Calculated properties

Crystal & Symmetry & Theory & Hole conductivity effective mass (directional harmonic mean) [m₀] \\
\hline
Bi2 Ca1 O6 & #162 & mTASK & 3.918 \\
Sr3PbO4 & Pm-3m & r²SCAN & 0.186 \\